DFT results

At the EAM (force field) level, delta-Al3Ni2 (P-3m1) (+1.5% shear deformation between [1-100] and [11-20]) shows an energy relative to the unstrained structure of 0.433 meV per atom and a shearing stress (τ) of 0.687 GPa.
According to rev-vdW-DF2, HfTiZr2Se8 (C2) has a DOS within ~0.4 eV of E_F of 0.223 states/eV per atom.
According to GGA-PBEsol, chalcopyrite cadmium tin phosphide has a mean atomic volume of 25 Å3/atom.
According to mBEEF, RhCo3Ni2Al6 (I4/mmm) has a calculated bandgap energy of 0.0 eV.
At the r²SCAN level, AgCl3 (R-3m) shows a mean atomic volume of 26 Å3/atom.
According to PBEsol+SOC, Sr3GeS (Pm-3m) (remark: without LO-TO splitting) has a highest optical phonon frequency at Γ of 303 cm-1.
At the PET-OMat-S (machine-learned potential) level, Au3Cd4 (Immm) (remark: without LO-TO splitting) shows a highest optical phonon frequency at Γ of 145 cm-1.
According to HSE06+D3(BJ), C4N5S3 (P-1) (under 4.5 GPa) has a calculated bandgap energy of 0.0 eV.
According to MACE-MPA-0 (machine-learned potential), Fe2Ir (Cmcm) (remark: not the ground state) has a lowest q = 0 optical phonon frequency ν_opt (minus sign if imaginary) of 61.55 cm-1.
At the HSE06 level, Hf2ZrSiC4 (P3m1) (P3m1 order with 40% unlike pairs) shows an E − E(P3m1 order, 20% unlike pairs) of 0.842 meV per atom.
According to EAM (force field), TiAg (P4/mmm) has a C44 of 44.89 GPa, a Hill-averaged Poisson ratio of 0.381, a polycrystalline longitudinal sound velocity of 4.574 km s⁻¹, a transverse acoustic velocity v_T in polycrystalline form of 2.009 km s⁻¹ and a Debye temperature Θ_D from the average sound velocity of 259.1 K.
At the vdW-DF3-opt1 level, CaCdCu4O6 (Pmm2) (+0.5% biaxial strain in the (001) plane) shows a calculated bandgap energy of 0.0 eV.
At the r2SCAN+rVV10 level, β-krypton difluoride (under 8 GPa) shows a mean atomic volume of 16 Å3/atom.
According to MACE-MPA-0 (machine-learned potential), Ru2Ge (P-62m) has a lowest q = 0 optical phonon frequency ν_opt (minus sign if imaginary) of 44.07 cm-1.
At the PET-OMAD-S (machine-learned potential) level, SnGe (P6_3mc) shows an energy relative to the Amm2 phase of -76.98 meV per atom.
At the r²SCAN level, SnPt2SeS2 (C2/m) shows a mean atomic volume of 21 Å3/atom.